Computed values

crystal, space group, system, theory, remark, result
amorphous ZnSnO3 network, -, "reaction Sn-O + H2 → Sn-H + H-O of one molecule with one Sn-O bond, one site picked for a low TS, d(Sn–O) = 1.96 Å, CN(attacked Sn) = 5 O, CN(leaving O) = 2 Zn + 1 Sn, angles to the bond at O = 104°, 124°", transition-state theory on r²SCAN+rVV10, not checked against measurements; a learned potential made the glass; may be several orders of magnitude too high; the search is unsure in glasses with a metal; reducing the cations instead may be far more favourable; the attacked bond doesn't fully break; the energy may include a settling of the glass; a higher saddle may lie on the way; no tunnelling or back reaction, "log10 of the reaction rate per bond in s⁻¹ at 25 °C, in equilibrium with the gas at 1 bar -12.4"
SiH2CH3 adsorbed on Ni/Si-terminated NiSi(111) precovered with 2.6 PF3 per nm², -, 1.16 nm² cell, RPBE//rev-vdW-DF2, "the same calculation in rev-vdW-DF2 missed its lab check on clean surfaces; the layer rearranges into a higher form than its reference, and a lower one may exist", "formation energy relative to CH4(g), SiH4(g) and H2(g) 0.36 eV; weakening of adsorption relative to the clean surface (positive if weaker) 0.51 eV"
bare w-ZnO(10-10), -, "C atom (in C2H5S; bonded to 3 H and C) of reacted EtSH (split into C2H5S (on Zn) and H (on O)), areal coverage of 0.75 per square nanometer", r²SCAN+rVV10, other products may be lower, "smallest bond length d(C–H) 1.09 angstrom; largest bonded C–H distance 1.10 angstrom; d_C-C 1.52 angstrom; height along the surface normal, measured from the adsorbate-free slab's topmost heavy atom 2.4 angstrom"
the reaction cyclo[C(O)CHCH2CHCHCHCHCH]* + O* → cyclo[C(O)CCH2CHCHCHCHCH]* + OH* on Rh(100), -, -, rev-vdW-DF2, this method missed its lab check, activation energy relative to the separately adsorbed reactants 0.99 eV
"V_Si with 4 H atoms added, near the interface of Si3N4 on Si(001)", -, "in the silicon, 1.2 Å away from interface 1", HISS, one site in one model; one charge is only metastable; a nearby site is lower; a lower state of another sort isn't counted; includes a wider rearrangement of the stack; its depth differs with its charge; the same calculation in HSE06 missed its lab check, "E(+2/+1) − EV, with EV of Si -0.59 eV"
reaction I2* → 2 I* on Ru/Si-terminated CsCl-type RuSi(110), -, -, rev-vdW-DF2, "this method missed its lab check; no saddle, as the path falls straight to the products; a reactant or product has no intact minimum", "highest energy on the proposed pathway, relative to the vapor-phase reactant -1.22 eV"
reaction AlBrI2* → AlI2* + Br* on Al-terminated D023-ZrAl3(110), -, -, optB88-vdW//rev-vdW-DF2, this method puts whole depositions too far uphill, "surface reaction energy ΔE, each adsorbate in its own cell -0.12 eV"
reaction MoH2(EtCp)2* → MoH(EtCp)2* + H* on Mo(110) precovered with 1.7 (EtCp) per nm², -, cell cross-section 1.75 nm^2, r²SCAN+rVV10//rev-vdW-DF2, the same calculation in rev-vdW-DF2 missed its lab check on clean surfaces' barriers, "TS energy vs. gas-phase reactant -4.21 eV; coverage-induced shift of the transition-state energy from its clean-surface value, both relative to the gas phase 0.84 eV"
polar orthorhombic Pca21 phase of HfO2 with selenium on 3.12% of the anion sites, -, "no applied stress, Hf32O62Se2 model cell, single-domain crystal, axis convention: 1 the longest axis, 3 parallel to P on the fluorite-referenced branch", r²SCAN+rVV10, not checked against measurements, elastic modulus C11 391 GPa; elastic modulus C22 363 GPa; elastic modulus C33 357 GPa; elastic modulus C23 129 GPa; elastic modulus C13 116 GPa; elastic modulus C12 170 GPa
monoclinic HfO2, P21/c, "Mg on Hf's site next to Nb on Hf's site, charge -2, spin 1/2, about C1 symmetry, nucleus: O with 1 Nb at 2.04 Å and 2 Hf at 2.04 to 2.14 Å, 2.04 Å from the atom with the most spin", HSE06, -, isotropic hyperfine interaction with the oxygen-17 nucleus 2.60 MHz; uniaxial hyperfine constant b of the oxygen-17 nucleus (A∥ = a + 2b) -3.59 MHz; ¹⁷O CQ -1.49 MHz; EFG asymmetry (Vxx − Vyy)/Vzz 0.75; atomic spin population (Voronoi partitioning) 0.029 electrons; p contribution to the site's PAW-sphere spin magnetisation 0.005 electrons
bare β-Si3N4(0001), -, "Si atom (bonded to 3 C and N; Si-C 1.86 to 1.88 Å, Si-N 1.88 Å) of intact adsorbed SiMe3(NHSiMe3), coverage 0.67 per nm²", r²SCAN ΔSCF on r²SCAN+rVV10 geometries, "not checked against measurements; the surface is metastable, as it has a lower form; at best metastable, as a reacted form is lower", Si 2p3/2 core-level binding energy shift relative to Si bonded to N and 3 C in SiMe3(NHSiMe3) vapor 1.01 eV; initial-state part of the Si 2p3/2 shift (relative to Si bonded to N and 3 C in gaseous SiMe3(NHSiMe3)) 2.13 eV; final-state (screening) part of the Si 2p3/2 shift (relative to Si bonded to N and 3 C in gaseous SiMe3(NHSiMe3)) -1.12 eV
Si46N32C26H28 model of a-SiCN:H at 21 at% H, -, "reaction Si-H + HCl → Si-Cl + H2 of one molecule with one Si-H bond, one 1.5 Å bond sampled as typical, leaving H initially bonded to 1 Si, attacked Si lying 1.50 Å from its H neighbour and 1.78, 1.82 and 1.97 Å from its three C neighbours", r²SCAN+rVV10, the glass is a bond-switching model; this glass's gap and easiest reactions may be those of defects, "zero-point energy correction to the pre-reaction complex energy (relative to the free gas and the empty glass) 0.05 eV; ZPE of products minus ZPE of reactants (free gas and empty glass as reactants, by-product removed to the gas phase) -0.10 eV"
NH2(ads) on the clean (001) surface of tetragonal W2N isotypic with β-Mo2N, -, "molecular adsorption, coverage 0.68 nm⁻²", RPBE, "the surface is metastable, as it has a lower form", minimum N-W distance between adsorbate N and surface W 2.22 angstrom
amorphous Ga-Zn oxide (Ga:Zn = 1:5), -, "O atom (bonded to 4 Zn; 2.70 Å from the defect) at interstitial H (charge -1; as H on metal; nearest metals Zn at 1.8 Å, Zn at 1.8 Å, Zn at 2.6 Å, Zn at 2.8 Å and Zn at 2.8 Å)", HSE06 on r²SCAN geometries, such values missed their lab check; a learned potential made the glass; usually not the lowest form at this charge, ¹⁷O quadrupole coupling C_Q (eQV_zz/h) 2.67 MHz
"Mg-doped m-Hf0.5Zr0.5O2 (space group P21/c), 3.12 cat.% Mg, with 1.56% compensating and 1.56% uncompensated vacancies on the O sites", -, "no applied stress, one SQS realization with cell contents Zr16Hf15MgO62", r²SCAN+rVV10, not checked against measurements, bulk modulus (Voigt–Reuss–Hill average) 177 GPa; shear modulus (Voigt–Reuss–Hill average) 92 GPa
alpha-quartz O2Si, P3221, "P–vacancy defect pair (P_Si–V_Si), net magnetization 1 μB (q = 0), 0 μB (q = -1), metastable geometry for q = 0", HSE06, such values missed their lab check, "lattice relaxation energy in charge state 0, starting from the relaxed structure of charge state -1 1.07 eV; Huang–Rhys factor on the q = 0 potential energy surface, starting from the q = -1 structure 18; effective mode energy in charge state 0, one-dimensional 0/-1 configuration coordinate 48 meV; lattice relaxation energy in charge state -1, starting from the relaxed structure of charge state 0 1.86 eV; Huang–Rhys factor on the q = -1 potential energy surface, starting from the q = 0 structure 29; effective mode energy in charge state -1, one-dimensional 0/-1 configuration coordinate 58 meV"
Si2Cl6(ads) → SiCl2SiCl3(ads) + Cl(ads) over Cp-precovered (1.9 per nm²) Co/Si-terminated CoSi(100), -, cell cross-section 1.56 nm^2, rev-vdW-DF2, this method missed its lab check on clean surfaces' barriers; the clean surface's value is doubtful; the clean surface's cell may differ in width, "coverage-induced shift of the transition-state energy from its clean-surface value, both relative to the gas phase -0.22 eV"
amorphous In-Ga-Zn oxide (In:Ga:Zn = 2:3:1), -, "Ga atom (bonded to 5 O; 3.55 Å from the defect) at an O vacancy (charge +2; the missing O was bonded to 1 In and 2 Ga; nearest metals Ga at 2.4 Å, In at 2.5 Å, Ga at 3.4 Å, In at 3.4 Å and Ga at 3.4 Å)", r2SCAN, "such values missed their lab check; a learned potential made the glass; includes a lasting rearrangement of the glass; the sign means little, as η is near 1", nuclear quadrupole coupling constant C_Q of ⁷¹Ga 12.7 MHz; electric-field-gradient (EFG) asymmetry η 0.97
ferroelectric Pca2_1 HfO2(001) film sandwiched between Nb(110) electrodes under short-circuit conditions, -, "8 cation layers in the film, Nb (bcc, Im-3m) strained to the film's in-plane lattice, sharp-interface monodomain model, P defined with respect to cubic fluorite", LDA on r²SCAN+rVV10 geometries, the same calculation in HSE06 missed its lab check, EC − EF at the interface that the polarisation points towards 1.60 eV
H3PO4-mediated Ge–O bond scission in the GeO model cluster Ge(OH)-OGeOH in water, -, "1 M etchant, 3 more waters treated explicitly, associative channel", LC-ωPBE-D3(BJ)/SMD//B3LYP-D4, "this method missed its lab check; counts from a minimum that may not be reached; rough, as its top isn't a saddle", Gibbs energy of activation at 25 °C taken as the largest increase from the reactants or any preceding minimum on or off the reaction path 30.8 kJ mol⁻¹; log10 of the reaction rate per bond in 1/s from the Eyring equation at 25 °C with 1 M etchant 7.4
amorphous GeSe with one added Ag atom, -, "+1 charge state, Fermi level at the middle of the gap, averaged over supercells using the most stable site in each", PBEsol on r²SCAN geometries, not checked against measurements; a learned potential made the glass, heat of solution relative to bulk Ag 0.05 eV; insertion energy relative to an isolated Ag atom -3.04 eV
the third intermediate in the aqueous cleavage of the Zr-O bond of Zr(OH)2F-OZr(OH)3 (a cluster model of ZrO2) by H2O2 (keeping its O-O bond), -, "3 further explicit waters, etchant at 1 mol/L, a path on which the metal first binds the new group; at this point: with the bond whole and a new group other than water on the metal", B3LYP-D4/C-PCM, -, Zr–O_LG distance (LG: leaving group) 1.971 angstrom
gaseous Zr(tBu)(OMe)3, -, name: (tert-butyl)trimethoxozirconium, binary-encounter-Bethe (BEB) theory on G0W0 levels//ωB97X-D3(BJ), not checked against measurements, total cross section for ionization by electron impact at 8 eV 0.0393 Å²; total cross section for ionization by electron impact at 10 eV 0.484 Å²; total cross section for ionization by electron impact at 12 eV 1.75 Å²; total cross section for ionization by electron impact at 15 eV 4.84 Å²; total cross section for ionization by electron impact at 20 eV 12.0 Å²; total cross section for ionization by electron impact at 30 eV 22.0 Å²
InP(110) (clean surface), -, "etch step *In + *PH2 + HF(g) → *In-F + PH3(g) (HF turning PH2 into PH3; once the site has reacted with 2 HF), supercell cross-section 1.47 nm²", HSE06-D3(BJ)//r²SCAN+rVV10, not checked against measurements; other bonds change too, reaction energy from separated reactants to separated products at the most favorable site found 0.31 eV
α-Al2O3, R-3c, "C on O's site next to Cl on O's site, in its lowest form at each charge", DD-r²SCAN, not checked against measurements, "ΔV_rel (q = +1, EF = EV) 16.0 Å^3; relaxation volume for q = +1, EF at the CBM 24.1 Å^3; strain derivative of the defect formation energy, dE_f/dε, for biaxial tension in the (001) plane, q = +1, EF at the VBM -399 meV/%; strain derivative of the defect formation energy for uniaxial stress along [100] (tensile strain positive), charge state +1, EF at the VBM, minimum over defect orientations -158 meV/%; max ∂E_form/∂ε for [100] uniaxial stress, tension positive, maximum taken over orientations, charge state q = +1, εF = VBM -114 meV/%"
amorphous GaZnO_x (Ga/Zn = 5/1), -, "O atom (bonded to 2 Ga and 1 Zn; 3.29 Å from the defect) at interstitial H (charge +1; as a hydroxyl; nearest metals Ga at 2.4 Å, Ga at 2.4 Å, Ga at 2.6 Å, Zn at 2.7 Å and Zn at 3.1 Å)", HSE06 on r²SCAN geometries, such values missed their lab check; a learned potential made the glass, ¹⁷O quadrupole coupling C_Q (eQV_zz/h) 4.61 MHz
"initially bare anatase TiO2(001), after replacing 3.1 O per nm² by 2 Br each", -, 1.28 nm² cell, r²SCAN+rVV10, "a rebuilt layer, which a real surface needn't reach; from a provisional projection; the starting surface has a lower form", "mean ICOHP for Br-Ti pairs where the added Br binds to 1 Ti -4.12 eV; mean ICOBI per Br–Ti bond, added Br with 1 Ti neighbors 0.96"
cubic In2O3, -, "Mo substitutional on In (Mo_In), charge +2, spin 1/2, on the In site with 6 O at a mean 2.19 Å, about C2 symmetry, nucleus: In with 6 O at 2.10 to 2.44 Å, 3.44 Å from the atom with the most spin, mean of 2 alike", HSE06, -, CQ(¹¹⁵In) -91.5 MHz; EFG asymmetry (Vxx − Vyy)/Vzz 0.73; atomic spin population (Voronoi partitioning) 0.001 electrons; Ns↑ − Ns↓ in the atom's PAW sphere 0.001 electrons
orthorhombic antipolar polymorph of ZrO2 with Pbca symmetry, -, "epitaxial constraint: polar phase (101), biaxial strain +3%, orientation chosen by lowest energy for this phase", PBEsol, not checked against measurements, relative energy (polar Pca2_1 film = 0) -4.8 meV per formula unit
antimonselite (Sb2Se3), -, W in an interstitial position (W_i), G0W0 from r²SCAN + r²SCAN+rVV10 relaxation energies, "a lower state may be missing; spin-orbit coupling matters here, and is left out; less sure for a partly filled d or f shell; not converged with the cell's size; not checked against measurements", (0/−) thermodynamic transition level above the valence band edge 1.06 eV
amorphous form of InGaZnO4, -, "O atom (bonded to 4 In; 2.67 Å from the defect) at an O vacancy with one H 2.7 Å away (charge -1; as H on metal; the missing O was bonded to 1 In and 2 Zn; the metals nearest to the vacant site are Zn at 1.2 Å, Zn at 1.8 Å, In at 2.3 Å, Ga at 2.9 Å and Ga at 2.9 Å)", LAK on r²SCAN geometries, "such values missed their lab check; a learned potential made the glass; metals trap two of the electrons, and in HSE06 such forms are almost never as stable as charge +1; the sign means little, as η is near 1", ¹⁷O quadrupole coupling C_Q (eQV_zz/h) -2.52 MHz
"Si(111), with one H on each top Si atom", -, "etch step (*Si)3SiI + HI(g) → (*Si)2SiI2 + *SiH (HI breaking the Si-Si back bond), 1.15 nm² cell", r²SCAN+rVV10, this method missed its lab check on barriers, "E_act (adsorbed reactants → TS) 2.12 eV; ΔE‡ measured from the separated reactants 1.92 eV; Ea,rev 1.15 eV; ΔE‡_overall (maximum of Ej − Ei with state j after state i) 2.12 eV"